First-principles data

When an ordered monolayer of the amine C6H7N (R-NH2 → RNH2*, R = phenyl) on clean Cu(110) (2-molecule cell, 3.19 molecules/nm²) is calculated with rev-vdW-DF2 (remark: not checked against measurements), the work function of the uncoated surface is 4.73 eV.

When the reaction AlCl3(g) → AlCl2* + Cl* (dissociative adsorption) at the two atoms of one dimer (bare Ge and bare Ge) on H-terminated Ge(001)-(2×1) except at the reaction site (2.56 nm² surface cell) is calculated with rev-vdW-DF2//r²SCAN+rVV10 (remark: not checked against measurements), the adsorption energy before reaction (negative if bound) is -1.52 eV and the reaction energy (from the separated reactants to the product) is -1.09 eV.

We ran r²SCAN+rVV10 on the reaction Al(CH3)3(g) → Al(CH3)2* + CH3* (dissociative adsorption) at two atoms of one trimer (bare As and bare As) on (2×2) reconstruction of clean InAs(111)B (1.92 nm² surface cell) (remark: other bonds change too) and found that its zero-point correction to the reaction energy (from the separated reactants to the product) is 0.07 eV.

We ran ωB97X-D3(BJ) on gas-phase abstraction from Sn(CH3)4 by CF3 to form Sn(CH2)(CH3)3 and CHF3 and found that its Hirshfeld charge on the Sn in the first product is 0.51 e, its C-H distance (new bond in the second product) is 1.10 Å, its C-H Mayer bond order (new bond in the second product) is 0.99 and its Hirshfeld charge on the C in the second product is 0.21 e.

When N on O's site next to Zn on Ga's site in InGaZnO4 (P2/m) (with its cations ordered, on the O site with 1 Ga + 3 In neighbours at a mean 2.15 Å, net spin 1 μB at charge +3 and 2 μB at charge +2, in a metastable form at charge +2) is calculated with DD-r²SCAN (remark: it has rearranged away from the named sites; an unsure charge correction; from an extrapolated curve; such barriers missed their lab check, and real ones can be far lower), the classical capture barrier from the configuration-coordinate curves (electron capture at charge +3) is 0.02 eV, the Marcus capture barrier (electron capture at charge +3) is 0.04 eV and the Marcus capture barrier (hole capture at charge +2) is 1.30 eV.

When Re on Zn's site in MgZnO2 (Pmc21) (an ordered alloy) is calculated with DD-RSH-CAM, the distance from the Re atom to its nearest neighbour, O (charge +4) is 1.74 Å, the displacement of the Re atom from the lattice site (charge +4) is 0.26 Å, the distance from the Re atom to its nearest neighbour, O (charge +3) is 1.83 Å, the displacement of the Re atom from the lattice site (charge +3) is 0.29 Å, the distance from the Re atom to its nearest neighbour, O (charge +2) is 1.86 Å and the displacement of the Re atom from the lattice site (charge +2) is 0.34 Å.

When N on C's site next to S on C's site in 4H-SiC (P63mc) (4H polytype, charge 0, spin 1/2, on the hexagonal site of C and the quasi-cubic site of C, about Cs symmetry, nucleus: C with 4 Si at 1.88 to 1.89 Å, 3.56 Å from the atom with the most spin, mean of 2 alike) is calculated with r²SCAN on HSE06 geometries (remark: probably depends on the cell's size; in a test radical the isotropic part was over 25% off the all-electron value), the isotropic ¹³C hyperfine coupling a is 26.4 MHz and the axial ¹³C hyperfine coupling b (A∥ = a + 2b) is 0.25 MHz.

We ran ωB97M-V//ωB97X-D3(BJ) on gaseous P(NEtMe)2 (name: bis(ethylmethylamido)phosphorus) (remark: not checked against measurements) and found that its adiabatic electron affinity is 0.59 eV.

We ran r²SCAN+rVV10 on acetylacetone (enol) adsorbed on Si(111), with one OH on each top Si atom (molecularly adsorbed at 0.87 per nm²) (remark: an idealized termination) and found that its net Bader charge on the adsorbate is 0.04 e and its vacuum level shift on adsorption is -0.49 eV.

We ran r2SCAN on C on Si's site next to Mg on Si's site in alpha-quartz SiO2 (P3221) (in its lowest form at each charge) (remark: not checked against measurements) and found that its transition level above valence band (0/-1) is 1.46 eV.

When the fluorine atom adsorbed on the Co/Si termination of CoSi2(110) (1.2 fluorine atoms per square nanometre, energetically most favourable site) is calculated with rev-vdW-DF2, the height of F above the clean surface's top atoms is 1.54 Å, the distance from F to the nearest Si is 1.66 Å and the Bader charge of F is -0.86 e.

We ran r²SCAN+rVV10 on a shorted MIM structure with rhodium-terminated RhAl(001) plates and a (001)-oriented P4mm KNbO3 insulator (16 cation planes, NbO2/KO terminated (bottom/top), CsCl-type RhAl electrodes strained to the film, abrupt monodomain model, P pointing toward the top interface) (remark: not checked against measurements; the electrode is strained by up to 5.6%; sensitive to the k-mesh; carriers spilled into the film in r2SCAN+rVV10, so barriers and fields reflect a pinned band edge, not the interface) and found that its electric displacement field in the film's middle is 35.5 μC/cm².